We ran rSCAN on VNiSi [P63/mmc] and found that its calculated band-gap energy is 0.00 eV.
We ran HSE on Na₄SiGeO₆ [#8] ((1,1) superlattice) and found that its heat of formation is -2.17 eV/atom.
We ran SevenNet-0 (machine-learned potential) on K₂ScInO₄ [#164] ((1,1) superlattice) and found that its cell volume per atom is 14.6 Å^3/atom.
We ran TM on LiAuSe [Cmcm] and found that its CBM effective mass is 0.39 m_0.
When NbP₂ (niobium diphosphide) [#12] is calculated with PBEsol+DMFT, the largest long-lived d-shell local moment in the paramagnetic state is 0.000 Bohr magnetons, the largest unscreened (instantaneous) d-shell local moment is 1.696 Bohr magnetons and the quasiparticle mass enhancement is 1.045.
When B₂AsP [#115] ((3,3) superlattice) is calculated with GFN1-xTB (tight binding), the orientationally averaged effective hole mass (harmonic average) is 0.217 m_0.
We ran HSE on Ca₃MgC [#221] and found that its cell volume per atom is 27.7 Å^3/atom.
When LaPtGaN [P4/nmm] is calculated with r²SCAN, the heat of formation is -1.18 eV/atom.
We ran WC on Ni2Pd2Si [Cmmm] (1 + 1 superlattice) (remark: doubtful: it includes the strain energy of another functional's geometry) and found that its heat of formation is -0.28 eV/atom.
When Ce₂AgAuGe₂ [#156] ((1,1) superlattice) is calculated with MVS (remark: doubtful: the cells may be in different spin or electronic states, so their differences needn't come from the stated change), the largest on-site spin moment is 1.059 Bohr magnetons.
When Sr₂LiAgIn₄Sn₂ [#38] ((1,1) superlattice) is calculated with r²SCAN, the density ρ is 6.099 g/cm3, the average nearest-neighbour interatomic distance is 2.903 Å, the a-axis length is 6.577 Å, the b is 6.542 Å, the lattice parameter c is 12.49 Å and the mean Ag–neighbor distance (5 nearest neighbors) is 2.816 Å.
When CsKAgF₅ [#47] ((3,3) superlattice) is calculated with r²SCAN, the cell volume per atom is 20.1 Å^3/atom.
We ran r2SCAN-L on Y2Ag2SiGe [P-6m2] (1 + 1 superlattice) (remark: doubtful: it includes the strain energy of another functional's geometry) and found that its heat of formation is -0.54 eV/atom.
When ZrTa2MoS8 [Cm] is calculated with LDA, the density of states N(E) averaged over approximately E_F ± 0.4 eV is 0.535 states/eV per atom.
When Pt₂B [#58] is calculated with MS2 (remark: doubtful: it includes the strain energy of another functional's geometry), the heat of formation is -0.15 eV/atom.
When Ta₂Rh₂CuAu [#99] ((2,2) superlattice) is calculated with PET-OMAD-S (machine-learned potential), the cell volume per atom is 15.1 Å^3/atom.
When NbSe2H [R3m] is calculated with r2SCAN+D3(BJ), the orientationally averaged effective hole mass (harmonic average) is 1.105 m_0, the polycrystalline shear modulus in the Voigt-Reuss-Hill approximation is 34.71 GPa, the VRH Young's modulus is 85.80 GPa, the C11 is 205.5 GPa, the C12 is 59.74 GPa and the C13 is 10.93 GPa.
We ran r²SCAN on HfZrB [P2/m] (1 + 1 superlattice) and found that its heat of formation is -0.51 eV/atom.
We ran HSE on LaRuGe [#129] and found that its heat of formation is -0.83 eV/atom.
When Ti6WIr5 [Cmmm] is calculated with r2SCAN+SOC (remark: doubtful: it includes the strain energy of another functional's geometry), the heat of formation is -0.82 eV/atom.
We ran MS2 on RhAl₂ [#225] and found that its density of states N(E) averaged over approximately E_F ± 0.4 eV is 0.454 states/eV per atom.
When TiSnO₄ [#13] ((1,1) superlattice) is calculated with LAK, the cell volume per atom is 11.3 Å^3/atom.
We ran TM on Ta₂MoFe [#123] (remark: doubtful: it includes the strain energy of another functional's geometry) and found that its heat of formation is -0.14 eV/atom.
When Nb₂Co₃Ge [#194] is calculated with WC, the density of states N(E) averaged over approximately E_F ± 0.4 eV is 1.196 states/eV per atom.